* an O vacancy with 2 N in place of 2 O beside it near the interface of amorphous HfO2 on amorphous InGa3Zn2O8, 0.2 Å into the amorphous HfO2 from interface 1: HSE (remark: one site in one model) net spin moment, q = +5 1 μB, max. Hirshfeld spin per atom (N, q = +5) 0.56 μB
* polar orthorhombic (Pca21) Hf0.5Zr0.5O2 with Ti on 12.5% of the cation sites, (001) film at +2% biaxial strain, one quasi-random Hf14Zr14Ti4O64 cell, uniform polarization reversal through the tetragonal structure: r2SCAN+rVV10 (remark: not checked against measurements; the tetragonal structure is distorted; the reversed state isn't stable) Eb to reach the tetragonal phase 8.9 meV per formula unit
* gas-phase ion-pair formation e⁻ + TeCl(NMe2) → TeCl⁻ + NMe2⁺ (rearranged) + e⁻: B2GP-PLYP-D3(BJ)//ωB97X-D3(BJ) (remark: not checked against measurements) reaction threshold energy from thermochemistry at 0 K 5.47 eV
* alpha-quartz SiO2 (P3221), C on O's site next to a vacancy of O, net spin 1 μB at charge +1 and 2 μB at charge 0: r²SCAN (remark: the spin is unsure; a lower electronic state was found; the carrier changes its orbital on the way; other motions may carry the capture; one vibration describes it poorly; such barriers missed their lab check, and real ones can be far lower) Marcus barrier for electron capture in charge state +1 0.20 eV
* free-standing θ-Al2O3(100) slab (C2/m) with 6 cation layers, 2 Cl for each of 1 O removed from each face per 33 Å² cell, 2×1, Miller indices referred to a 11.8 × 2.9 × 5.6 Å cell: r2SCAN+rVV10 (remark: not checked against measurements) mean interplanar spacing of cation planes 1 and 2 over both film surfaces, indexed from each surface inwards 2.901 Å, mean interplanar spacing of cation planes 2 and 3 over both film surfaces, indexed from each surface inwards 2.866 Å, mean interplanar spacing of cation planes 3 and 4 over both film surfaces, indexed from each surface inwards 2.841 Å
* slab of Si(111) in which every first-layer atom is bonded to one OH, etch step (*Si)3Si(OH) + H2O(g) → (*Si)2Si(OH)2 + *SiH (H2O breaking the Si-Si back bond), 1.15 nm² surface cell: r2SCAN+rVV10 d(Si–O) of the new bond in the product 1.67 Å, d(Si–H) of the new bond in the product 1.49 Å
* rhombohedral LaAlO3 (R-3c), N on O's site next to N on O's site, charge 0, C1 symmetry: RPBE at r2SCAN's lattice N-N bond distance at the defect site 1.659 Å
* fluorinated m-HfO2(001) with 7.6 bridging F/nm², C atom (in C5HF6O2; bonded to H and 2 C) of reacted hexafluoroacetylacetone (enol) (split into C5HF6O2 (on Hf) and H (on O)), coverage = 0.95/nm2: PBEsol ΔSCF on r2SCAN+rVV10 geometries (remark: not checked against measurements; one of several forms of this termination; the surface is metastable, as it has a lower form; other products may be lower) C 1s core-level shift (CLS) referenced to C bonded to H and 2 C atoms in gas-phase hexafluoroacetylacetone (Hhfac) -1.14 eV